{"compound": "(116)-oriented tetragonal BaCu₂Sb₂ surface", "space_group": "I4/mmm", "method": "RPBE", "remark": "on (116), O next to Ba and Cu, H to Ba, Cu and Sb", "DFT-RPBE energy of side-by-side H₂O dissociation products [eV]": 0.03}
{"compound": "La2I3Cl3", "space_group": "Cm", "method": "hybrid DFT (HSE06)", "computed bandgap energy [eV]": 3.18}
{"compound": "tetragonal Li₂ScIn₂", "space_group": "I4/mmm", "method": "DFT (r2SCAN)", "G [GPa]": 32, "E [GPa]": 76}
{"compound": "TaMn3", "space_group": "P3m1", "method": "DFT (r2SCAN)", "formation energy from the elements [eV/atom]": -0.04}
{"compound": "(112)-oriented orthorhombic Lu₃Si₄ surface", "space_group": "Immm", "method": "DFT (r2SCAN)", "γ_surf [J/m²]": 1.11}
{"compound": "YPS", "space_group": "Pnma", "system": "(001) surface", "method": "RPBE", "E_ads(H) from RPBE [eV]": 0.75}
{"compound": "(110)-oriented cubic SmRh₃C surface", "space_group": "Pm-3m", "method": "DFT (r2SCAN)", "E_vac − EF [eV]": 3.67}
{"compound": "orthorhombic Ni₅Zn", "space_group": "Cmmm", "method": "DFT (r2SCAN)", "largest atom-resolved magnetic moment [Bohr magnetons]": 0.65, "Js [T]": 0.49, "spin polarization ratio at the Fermi energy (absolute value) [%]": 63, "min(E_non-FM) − EFM [meV per magnetic atom]": 29}
{"compound": "Rh6SnSb", "space_group": "Fm-3m", "method": "DFT (r2SCAN)", "total magnetic moment per atom [Bohr magnetons per atom]": 0.00}
{"compound": "orthorhombic Ni₅Be₃", "space_group": "Cmmm", "method": "DFT (r2SCAN)", "bulk modulus B0 [GPa]": 206}
{"compound": "WRu2", "space_group": "Cmcm", "system": "no spin", "method": "DFT (r2SCAN)", "density ρ [g/cc]": 14.95, "cohesive energy [eV/atom]": 6.86, "electronic density of states at the Fermi level N(EF) [per eV per atom]": 0.776}
{"compound": "orthorhombic Hf₄AlC₂", "space_group": "Cmcm", "method": "DFT (PBEsol)", "formation energy from the elements [eV/atom]": -0.68}
{"compound": "CaH(BH4)", "space_group": "Pmn21", "method": "hybrid DFT (HSE06)", "computed smallest direct gap [eV]": 4.95}
{"compound": "hexagonal barium hexagallate", "space_group": "P6₃mc", "method": "DFT (r2SCAN)", "bulk modulus B0 [GPa]": 187}
{"compound": "monoclinic Y₈C₃O₂", "space_group": "C2/m", "method": "DFT (r2SCAN)", "density ρ [g/cc]": 5.03, "formation energy with respect to competing phases [meV/atom]": 34, "cohesive energy [eV/atom]": 6.00, "electronic density of states at the Fermi level N(EF) [per eV per atom]": 0.48}
{"compound": "(111)-oriented monoclinic Zr₈C₃N₂ surface", "space_group": "C2/m", "method": "r2SCAN+rVV10", "E_vac − EF [eV]": 3.31}